SevenNet-l3i5 (machine-learned potential) gives YCrSi (P4/nmm) (remark: not the ground state) an elastic constant C11 of 121.9 GPa, an elastic constant C12 of 68.71 GPa, an elastic constant C13 of 79.30 GPa, an elastic constant C33 of 81.59 GPa and an elastic constant C44 of -83.32 GPa.

PET-OMat-S (machine-learned potential) gives the Rh-Cu-Al compound RhCu₄Al₅ (P4/mmm) an elastic constant C11 of 127.0 GPa, an elastic constant C12 of 130.4 GPa, an elastic constant C13 of 122.9 GPa, an elastic constant C33 of 169.2 GPa and an elastic constant C44 of 78.11 GPa.

PET-MAD-S 1.6 (machine-learned potential) predicts that CaZnSi₃ (calcium zinc silicide) (I4mm) has an elastic constant C11 of 90.22 GPa, an elastic constant C12 of 73.98 GPa, an elastic constant C13 of 48.34 GPa, an elastic constant C33 of 141.9 GPa and an elastic constant C44 of 36.35 GPa.

SevenNet-0 (machine-learned potential) predicts that CaAg₂S₂ (calcium silver sulfide) (I4/mmm) (remark: doubtful: the cell is unstable against strain in DFT) has an elastic constant C11 of 20.39 GPa, an elastic constant C12 of 126.1 GPa, an elastic constant C13 of 35.11 GPa, an elastic constant C33 of 98.34 GPa and an elastic constant C44 of -65.10 GPa.

PBEsol gives HfTa₂O₄ (hafnium tantalum oxide) (I4₁/amd) (remark: doubtful: the cell is unstable against strain in DFT) an elastic constant C11 of 488.6 GPa, an elastic constant C12 of 224.1 GPa, an elastic constant C13 of 150.7 GPa, an elastic constant C33 of 397.2 GPa and an elastic constant C44 of -4.90 GPa.

PBEsol gives La2InGe (Fm-3m) (remark: doubtful: the cell is unstable against strain in DFT) an elastic constant C11 of 40.87 GPa, an elastic constant C12 of 66.40 GPa and an elastic constant C44 of 14.08 GPa.

MACE-MPA-0 (machine-learned potential) predicts that As2O2Se (I4/mmm) has an elastic constant C11 of 148.5 GPa, an elastic constant C12 of 127.0 GPa, an elastic constant C13 of 39.93 GPa, an elastic constant C33 of 116.4 GPa and an elastic constant C44 of -2.51 GPa.

SevenNet-0 (machine-learned potential) predicts that CsAgI₂ (cesium silver iodide) (P4/nmm) has an elastic constant C11 of 13.65 GPa, an elastic constant C12 of 18.10 GPa, an elastic constant C13 of 5.53 GPa, an elastic constant C33 of 18.56 GPa and an elastic constant C44 of 0.23 GPa.

PET-OMAD-S (machine-learned potential) predicts that the Al-La compound AlLa (Pm-3m) has an elastic constant C11 of 42.32 GPa, an elastic constant C12 of 55.81 GPa and an elastic constant C44 of 34.27 GPa.

MACE-MPA-0 (machine-learned potential) predicts that CaCdZn₂Te₄ (calcium cadmium zinc telluride) (R3m) (remark: doubtful: the cell is unstable against strain in DFT) has an elastic constant C11 of 48.24 GPa, an elastic constant C12 of 26.58 GPa, an elastic constant C13 of 22.89 GPa, an elastic constant C33 of 68.55 GPa and an elastic constant C44 of -2.01 GPa.

EAM (force field) predicts that the Mg-Pt-Ni-Al compound MgPtNiAl (F-43m) has an elastic constant C11 of 71.96 GPa, an elastic constant C12 of 107.7 GPa and an elastic constant C44 of 40.68 GPa.

SevenNet-l3i5 (machine-learned potential) gives SrMgO₂ (strontium magnesium oxide) (P4/nmm) (remark: doubtful: the cell is unstable against strain in DFT) an elastic constant C11 of -598.5 GPa, an elastic constant C12 of 857.5 GPa, an elastic constant C13 of 35.28 GPa, an elastic constant C33 of 170.4 GPa and an elastic constant C44 of 41.56 GPa.

PET-OMat-S (machine-learned potential) gives the Au-Ag-Ga compound Au₂AgGa (I4/mmm) (remark: doubtful: it relaxed to a cell whose proportions differ from the given one's by over 8%) an elastic constant C11 of 74.37 GPa, an elastic constant C12 of 126.9 GPa, an elastic constant C13 of 90.21 GPa, an elastic constant C33 of 100.5 GPa and an elastic constant C44 of 18.33 GPa.

PET-MAD-S 1.6 (machine-learned potential) gives MgSrNF (R3m) an elastic constant C11 of 123.2 GPa, an elastic constant C12 of 25.82 GPa, an elastic constant C13 of -9.49 GPa, an elastic constant C33 of 13.24 GPa and an elastic constant C44 of -11.95 GPa.

EAM (force field) gives the Zr-W compound Zr₄W (I4/m) an elastic constant C11 of 164.2 GPa, an elastic constant C12 of 52.68 GPa, an elastic constant C13 of 112.1 GPa, an elastic constant C33 of 178.5 GPa and an elastic constant C44 of 75.74 GPa.

PBEsol predicts that SrCr₂F₆ (strontium chromium fluoride) (P-31m) (remark: doubtful: the cell is unstable against strain in DFT) has an elastic constant C11 of 25.80 GPa, an elastic constant C12 of 151.0 GPa, an elastic constant C13 of 54.81 GPa, an elastic constant C33 of 59.85 GPa and an elastic constant C44 of 26.67 GPa.